Calculated properties

Within MACE-MPA-0 (machine-learned potential), a Ti2Pd2Ag(100) slab (P4/mbm, #127) (11.1 Å thick film) is found to have a surface energy γ of 1.65 J m-2.
Within r²SCAN, the (100) surface of Cd3Hg2S4Se (I-4m2) (8.3 Å film) is found to have a surface energy γ of 0.34 J m-2.
Within optB86b-vdW, a HfSn2GeO8(010) slab (Cmmm, #65) (10.0 Å thick film) (remark: doubtful: it includes the strain energy of another functional's geometry) is found to have a surface energy γ of 1.45 J m-2.
Within PBEsol, a Hf2AgCu(110) slab (P4mm, #99) (9.4 Å thick film) is found to have a surface energy γ of 1.87 J m-2.